Calculated properties

B1 N1 (F4̄3m, No. 216), substitutional Ni on the B site, charge 0, spin 3/2, about Td symmetry, nucleus: B with 4 N at 1.55 to 1.56 Å, 5.12 Å from the atom with the most spin, mean of 12 alike by HSE06 -> quadrupole coupling eQVzz/h of ¹¹B 0.09 MHz, net spin on the atom (in its Voronoi cell) 0.001 electrons, net p spin on the atom (in its PAW sphere) 0.001 electrons